Simulation summary

With CHGNet 0.3.0 (machine-learned potential), we obtain for BaSrW₂O₈ in No. 82 a compression modulus of 54 GPa. With HSE06 hybrid DFT, we obtain for Ga₇P₂As₂Sb₃ in No. 119 a theoretical bandgap energy of 0.8 eV.